Compound	Space group	System	Theory	Calculated Eg [eV]	lab value
LaPdIn2	Cmcm, orthorhombic	-	HSE	0.0	-
Ga3PAs2	Pmm2, orthorhombic	-	SCAN0	2.5	-
Ba3SrAu2O4I2	Cm, monoclinic	-	HSEsol	3.4	-
CsAgPtF6	P312, trigonal	-	DD-PBE0	7.2	-
Zn2Hg4Se5Te	P3m1, trigonal	-	HSE12s	0.0	-
ferroelectric orthorhombic hafnium oxide	-	under uniaxial strain of -3% in the [001] direction	r2SCAN0	7.3	unstrained HfO2 (phase not stated): band gap 5.5 eV (bulk)
Zr3C2N	P-3m1, trigonal	-	HSEsol+SOC	0.0	-
AlBAs2	R3m, rhombohedral	at 5 GPa	HSE	1.1	-
titanium diantimonide (TiSb2)	I4/mmm, tetragonal	-	r²SCAN	0.0	-
Sr2Li2SSeF2	P4mm, tetragonal	-	HSE	4.3	-
MgBeZn2Te4	R3m, rhombohedral	-0.8% equibiaxial strain in (10-10)	HSE	2.6	-
Be3SnS2Te2	P3m1, trigonal	at 6 GPa	HSE	0.0	-
ordered Ag2Te0.75Se0.25	P1, triclinic	-	HSE	0.3	-
AsSCl	P3m1, trigonal	-	rev-vdW-DF2	1.4	-
AlBN2	Cm	at 3 GPa	DFT-LDA	2.9	-
CaPb4Se3S2	Cm	-	r2SCAN-L	1.3	-
Cs2BaCd2Se4	C2/m	+3.6% uniaxial strain along [100]	HSE	2.4	-
NaHSe	P21/m	-	CAM-B3LYP	6.3	-
Ca3MgPNI2	Pm, monoclinic	-	DSH	3.0	-
Hf2Co4AgAu	I4/mmm	-	r²SCAN	0.0	-
ordered Ge0.4Sn0.6	R3m, rhombohedral	+3% equibiaxial strain in (0001)	HSE	0.0	-
Ti2TaCu	P4/mmm, tetragonal	-	GGA-PBEsol	0.0	-
rubidium hexafluorotantalate (RbTaF6)	Fm-3m, cubic	under uniaxial strain of +3% in the [111] direction	DFT-LDA	6.6	-
RbMgH2F	P4/mmm	+2.25% uniaxial strain along [110], other dimensions held	GGA-PBEsol	2.4	-